First-principles data

Q: What does HSE06 hybrid DFT give for a defect pair of carbon substituting for oxygen and lanthanum substituting for aluminum ($\mathrm{C_{O}}$–$\mathrm{La_{Al}}$) in alpha-alumina (charge +1, spin 1/2, about C1 symmetry, nucleus: Al with 6 O at 1.83 to 2.03 Å, 2.53 Å from the atom with the most spin) (remark: this charge is never the stable one; the isotropic part lacks core polarization)?
A: The ²⁷Al isotropic hyperfine coupling constant is 17.2 MHz and the ²⁷Al anisotropic hyperfine constant b (A∥ = a + 2b) is 1.41 MHz.